First-principles data

r²SCAN gives hexagonal tantalum diboride (P6/mmm) a ⟨q_Bader⟩ (Ta) of 1.52 e and a ⟨q_Bader⟩ (B) of -0.76 e.
ωB97M-V/SMD//B3LYP-D4 gives the hydrolysis of the Si–H bond of the silicon cluster model Si(SiH₃)F₂-H in water (associative pathway in pure water, 3 extra explicit H2O) (remark: this method missed its lab check) a gas-phase electronic contribution to ΔG‡ at 25 °C of 28.9 kJ/mol, a continuum solvation contribution to ΔG‡ at 25 °C of -3.5 kJ/mol, a zero-point energy contribution to the Gibbs free energy of activation at 25 °C of -4.1 kJ/mol, a thermal enthalpy contribution to the Gibbs free energy of activation at 25 °C of -1.1 kJ/mol and a −TΔS contribution to ΔG‡ at 25 °C of 44.1 kJ/mol.
r²SCAN+rVV10//rev-vdW-DF2 predicts that the reaction MoOCl4(g) + 2 SiH4(g) → Mo(s) + 2 SiCl2(g) + 4 H2(g) + 1/2 O2(g) (remark: this method missed its lab check, putting depositions too far uphill) has an electronic reaction energy ΔEr of 3.34 eV, a free energy change of the reaction at 200 °C, 1 bar of each gas of 0.91 eV, a free energy change of the reaction at 300 °C, 1 bar of each gas of 0.44 eV and a free energy change of the reaction at 400 °C, 1 bar of each gas of -0.02 eV.
HSE06 ΔSCF on r²SCAN+rVV10 geometries gives a C atom (in C6H17HfN2; bonded to 3 H and N; 3.9 Å above the adsorbate-free surface's top heavy atom) of the adsorbed product of the step O-Hf(NEtMe)3* + H2 → O-HfH(NEtMe)2* + HNEtMe (earlier: Hf(NEtMe)4 binds at O-H and loses NEtMe as HNEtMe) on α-cristobalite SiO₂(101) surface with 4.9 single silanol groups per nm² (coverage = 0.61/nm2) (remark: not checked against measurements; the product may have lower forms) a ΔBE(C 1s) relative to C bonded to 3 H and 1 N in Hf(NEtMe)4(g) of -0.06 eV.
r²SCAN predicts that a free-standing 0.74 nm thick (100) film of RhAl (Pm-3m) (5 atomic layers, both faces Al-terminated, 300 K, current along [010]) (remark: not checked against measurements; magnetic here, unlike the bulk, perhaps spuriously; functionals differ widely on its moments) has a conductance per unit width in the ballistic limit (Fermi energy shifted by -0.2 eV) of 6.40 G₀/nm, a conductance per unit width in the ballistic limit (Fermi energy shifted by -0.1 eV) of 6.76 G₀/nm, a conductance per unit width in the ballistic limit (Fermi energy shifted by +0.1 eV) of 7.01 G₀/nm and a conductance per unit width in the ballistic limit (Fermi energy shifted by +0.2 eV) of 7.45 G₀/nm.
HISS predicts that the Mn_Ga defect in gallium monoarsenide (N↑ − N↓ equivalent to 4 μB at q = 0 and 5 μB at q = -1) (remark: depends on the cell's size; from an extrapolated curve; such barriers missed their lab check, and real ones can be far lower) has a hole capture barrier Eb (classical, CCD, initial charge state q = -1) of 0.04 eV.
B3LYP-D4/C-PCM with no outer waters gives aqueous [Ga(NH3)6]³⁺ (octahedral, singlet) a bond length r(N-H) at the H bearing the most positive charge of 1.025 Å, a zero point energy EZP of 614.7 kJ/mol, a harmonic symmetric stretching wavenumber νs(Ga–ligand) of 437 cm^-1 and a coordination number of gallium of 6.
r²SCAN gives an O atom (neighbours Zn at 1.96 Å (which has 4 O), In at 2.15 Å (5 O), In at 2.16 Å (5 O), Zn at 2.36 Å (6 O); H at 2.26 Å; 2.26 Å from the defect) at interstitial H (charge 0; as H on metal; nearest metals Zn at 1.7 Å, Zn at 1.8 Å, In at 2.4 Å, Zn at 2.5 Å and In at 3.2 Å) in amorphous-phase InGaZnO₄ (remark: a learned potential made the glass; this form is never the stable one in HSE06) an atomic s spin population ρs in the PAW sphere of 0.005 electrons and a p-orbital spin population in the atom's PAW sphere of 0.159 electrons.
transition-state theory on optB88-vdW//r²SCAN+rVV10 predicts that the reaction Ru(tmm)(CO)3 → Ru(tmm)(CO)2* + CO (Ru(tmm)(CO)3 = tricarbonyl(trimethylenemethane)ruthenium) at a full inhibitor layer of ethanol (bound by EtOH + OH* → C2H5O* + H2O; 4.1 per nm²) on a-TiO₂ with a surface OH coverage of 4.1 per nm² (1.46 nm² supercell, gas pressure 10 Pa) (remark: not checked against measurements; one patch of a glass that a learned potential made; with estimated vibrations) has a log10 of the site-normalised net rate (s⁻¹) at 150 °C, parallel reactions not considered of -15.1, a log10 of the site-normalised net rate (s⁻¹) at 250 °C, parallel reactions not considered of -12.4 and a log10 of the site-normalised net rate (s⁻¹) at 350 °C, parallel reactions not considered of -10.5.
optB88-vdW//rev-vdW-DF2 gives the reaction AlH2(CH3)* → AlH(CH3)* + H* on Al/Ni-terminated NiAl(110) (remark: this method puts whole depositions too far uphill) a ΔE_rxn (species adsorbed separately) of -0.13 eV.
rev-vdW-DF2 predicts that solid C6H20N4Si (SMILES CN(C)N[Si](C)(C)NN(C)C) (molecular crystal, space group P1̄, Z = 2 in the primitive cell) has an average silicon–nitrogen bond length of 1.736 Å, an average silicon–carbon bond length of 1.874 Å, a shortest intermolecular nitrogen–hydrogen contact distance of 2.23 Å, a shortest intermolecular carbon–hydrogen contact distance of 2.80 Å and a nearest H–H distance between neighbouring molecules of 2.31 Å.
ωB97M-V/SMD//B3LYP-D4 gives Si-N bond breaking by acid hydrolysis (H₃O⁺ in water, Si3N4 cluster model Si(OH)₃-N(SiH₃)₂) (3 added explicit waters, c(etchant) = 1 mol/L, along the associative path) (remark: this method missed its lab check) an electronic energy ΔE of the prereaction complex referenced to the free reactants of -40.3 kJ/mol, an electronic energy change from the separated reactants to the first transition state (forming the Si-O bond) of -10.2 kJ/mol, a relative electronic energy of the adduct intermediate (separated reactants set to zero) of -31.8 kJ/mol, an electronic energy of the second transition state (Si–N bond breaking with hydrogen transfer) with respect to the isolated reactants of -8.8 kJ/mol and an Eel(product complex) − Eel(separated reactants) of -67.3 kJ/mol.
PBE0-D3(BJ) predicts that gaseous [Ag(OMe)]2 has a central-atom-to-ligand Ag-O distance of 2.206 Å, an IAO partial charge of the central Ag atom of 0.68 e, a QTAIM charge on the central Ag of 0.63 e and a separation of the two central atoms of 2.876 Å.
ωB97M-V//ωB97X-D3(BJ) gives gaseous W(OMe)3 (name: trimethoxotungsten) a ground-state multiplicity of 2.
HSE06 on r²SCAN geometries gives the F-43m phase of SiGe with Pb-for-Si substitution at 6.25% of the Si positions (doping level 1.5×10²¹ cm⁻³) (ordered alloy, periodically repeated neutral dopants, lattice constants fixed at the undoped r2SCAN values, no SOC) (remark: not checked against measurements) a number of free charge carriers in the host bands per impurity atom of 0.00, a computed energy gap of the pure host crystal of 1.091 eV and a computed HOMO–LUMO gap of the doped supercell over the sampled k-points of 0.975 eV.
LAK on r²SCAN geometries predicts that an In atom (neighbours O at 2.14, 2.19, 2.19, 2.19, 2.25 and 2.27 Å; nearest metal In at 3.21 Å; 4.84 Å from the defect) at an O vacancy (charge +1; the missing O was bonded to 4 In; nearest metals In at 1.9 Å, In at 2.1 Å, In at 2.4 Å, In at 2.9 Å and In at 3.7 Å) in amorphous In-Zn-O with In:Zn = 5:1 (remark: not checked against measurements; a learned potential made the glass; it may ionize in a larger cell; the isotropic part lacks core polarization; this form is never the stable one in HSE06) has an isotropic hyperfine constant A_iso of ¹¹⁵In of 82.0 MHz, a ¹¹⁵In HFCC (smallest-magnitude principal component) of 80.0 MHz, an A_mid(¹¹⁵In) (hyperfine principal value of intermediate magnitude) of 80.0 MHz and a principal hyperfine parameter Aii of ¹¹⁵In (largest in magnitude) of 86.0 MHz.
rev-vdW-DF2 gives the band of the torsion of OH2 bonded to Hf (3 modes per cell) on hydroxylated monoclinic HfO2(-111), with 2.3 terminal OH, 2.3 bridging OH and 2.3 H2O per nm² (1.3 nm² cell) (remark: such values missed their lab check in r2SCAN+rVV10) a harmonic freq. (intensity-weighted avg.) of 518 cm^-1.
optB88-vdW//rev-vdW-DF2 predicts that adsorbed Al(CH₃CH(CH₂)CH₃)2[MeC(NMe)2] on the aluminum/iridium-terminated (110) surface of IrAl (Me-amd: N,N'-dimethylacetamidinate) (remark: the same calculation in rev-vdW-DF2 missed its lab check) has an adsorption energy E_ads (negative = bound) of -2.39 eV and an E_f (vs. Al(s), CH₄(g), NH₃(g), H₂(g)) of 5.71 eV.
PBE0-D3(BJ) on r²SCAN+rVV10 geometries gives one Ne atom in vitreous AlN (lowest-energy solute site in one amorphous cell, centred 2.47 Å from the nearest atom of the solute-free host, minimum solute–host separation r(Ne–Al) = 2.52 Å) (remark: not checked against measurements; a learned potential made the glass) a solution energy (relative to the free gas, negative if bound) of 0.50 eV.
rev-vdW-DF2 gives an ordered monolayer of the thiol C18H38S (R-SH → RS* + ½ H2, R = octadecyl) on pristine (111) facet of Ir (5.24 molecules/nm², 1 per cell) (remark: this kind of calculation missed its lab check) a monolayer height, measured from the uncoated surface's highest atom to the molecules' highest atom with H omitted of 24.5 Å.
r²SCAN+rVV10//rev-vdW-DF2 predicts that the reaction NbBr5(g) + 2 SiHCl3(g) + 9/2 H2(g) → NbSi2(s) + 5 HBr(g) + 6 HCl(g) (remark: this method missed its lab check, putting depositions too far uphill) has an electronic reaction energy ΔEr of 6.93 eV, a free energy change of the reaction at 200 °C, 1 bar of each gas of 4.46 eV, a free energy change of the reaction at 300 °C, 1 bar of each gas of 3.96 eV and a free energy change of the reaction at 400 °C, 1 bar of each gas of 3.47 eV.
rev-vdW-DF2 predicts that the reaction CH3CH2CH2* → CH3CHCH2* + H* on Ru(10-15) (remark: this method missed its lab check) has a forward barrier Ea,fwd, referenced to the adsorbed reactant of 0.06 eV.
r²SCAN+rVV10 gives the reaction Si2H6(g) → Si2H5* + H* (dissociative adsorption) at the two atoms of one dimer (bare Si and bare Si) on clean Si(001)-(2×1) modelled with a four-dimer supercell (1.18 nm² surface cell) (remark: not checked against measurements) an energy of adsorption before reaction, with negative values for bound states of -0.57 eV and an overall reaction energy, from the separated reactants to the product of -2.55 eV.
r²SCAN gives monoclinic HfO₂ of space group P21/c doped with Al (6.25% of cation sites) and Y (6.25% of cation sites), compensated by vacancies on 3.12% of O sites (zero pressure, one Hf₂₈Al₂Y₂O₆₂ SQS) (remark: not checked against measurements) a shortest edge length of the pseudo-cubic unit cell of 5.145 Å, a bpc (apc ≤ bpc ≤ cpc) of 5.167 Å and a length of the longest pseudocubic cell edge of 5.294 Å.
RPBE gives cubic aluminium (Fm3̄m) ([111] tensile test at a constant confining pressure of 4 GPa, other stresses relaxed, stress and strain measured from the hydrostatically compressed state) (remark: past the first instability in r2SCAN) a tensile Cauchy stress σ at a strain of 32.5% of 14.1 GPa, a tensile Cauchy stress σ at a strain of 35% of 14.1 GPa, a tensile Cauchy stress σ at a strain of 37.5% of 14.0 GPa, a tensile Cauchy stress σ at a strain of 40% of 13.9 GPa and a tensile Cauchy stress σ at a strain of 42.5% of 13.7 GPa.
ωB97M-V//ωB97X-D3(BJ) gives the gas-phase dissociative ionization e⁻ + SnMeI → SnI + CH3⁺ + 2 e⁻ (remark: not checked against measurements) a reaction threshold energy from thermochemistry at 0 K of 12.04 eV.
harmonic transition-state theory on optB88-vdW//rev-vdW-DF2 gives *CH₃CHOH → *CH₃COH + *H over Rh(111) (remark: the same calculation in rev-vdW-DF2 missed its lab check on barriers) a log₁₀ of the forward rate constant kf (s⁻¹) at 200 °C of 9.0, a log₁₀ of the forward rate constant kf (s⁻¹) at 300 °C of 9.7, a log₁₀ of the forward rate constant kf (s⁻¹) at 400 °C of 10.2 and a base-10 logarithm of the per-site reverse rate constant in s⁻¹ at 300 °C and unit coverages of 5.2.
CCSD(T)//ωB97X-D3(BJ) gives the SiClBrI + H⁻ channel of DEA to gaseous SiHClBrI (remark: not checked against measurements) a reaction threshold energy from thermochemistry at 0 K of 3.02 eV.
HSE gives the Mnᵢ defect in β-trisilicon tetranitride (P6₃/m) (atoms exchanged with reservoirs of the pure elements) (remark: a lower state may be missing; a hybrid suits this metal reservoir poorly; not checked against measurements) a formation energy (EF = Eg/2) of 2.85 eV, a stable charge state q at midgap EF of 1 e, a formation energy E_f of the defect with charge +2 for a Fermi level at the top of the valence band of -2.84 eV, a formation energy E_f of the defect with charge +1 for a Fermi level at the top of the valence band of -0.04 eV, a formation energy E_f of the defect with charge 0 for a Fermi level at the top of the valence band of 4.58 eV and a formation energy E_f of the defect with charge -2 for a Fermi level at the top of the valence band of 14.60 eV.
transition-state theory on rev-vdW-DF2//r²SCAN+rVV10 gives tetrakis(dimethylamido)hafnium adsorbed on a full inhibitor layer of trimethoxy(phenyl)silane (bound by SiPh(OMe)3 → SiC9H13O3* + ½ H2; 1.3 per nm²), less one molecule per cell, on bare W(110) (1.48 nm² cell) (remark: not checked against measurements; with estimated vibrations) an Arrhenius desorption activation energy of the intact molecule at 250 °C of 2.43 eV, a log10 of the rate constant for non-dissociative desorption in s⁻¹ at 150 °C of -5.3, a log10 of the rate constant for non-dissociative desorption in s⁻¹ at 250 °C of 0.3 and a log10 of the rate constant for non-dissociative desorption in s⁻¹ at 350 °C of 4.0.
rev-vdW-DF2//r²SCAN+rVV10 predicts that the ligand transfer O* + SF4 → O-SF3* + F*, which hands F to a top Cu atom (originally bonded to 1 O) on Cu₂O (111) surface, no adsorbates (1.24 nm² surface cell) (remark: not checked against measurements; a barrierless path may exist; its electronic state is in doubt; much of the barrier may be the way back from a partly reacted state; other bonds change too) has an activation barrier in the reverse direction of 1.72 eV.
scalar-relativistic LDA predicts that the As–Sr pair (neutral atoms, isolated) (ΔE = E_pair − ΣE_atom, lowest electronic state identified) (remark: not checked against measurements) has an interatomic potential at 1.3 Å of 45.78 eV, an interatomic potential at 1.4 Å of 30.31 eV, an interatomic potential at 1.5 Å of 20.05 eV, an interatomic potential at 1.6 Å of 13.21 eV, an interatomic potential at 1.8 Å of 5.181 eV and an interatomic potential at 2 Å of 1.159 eV.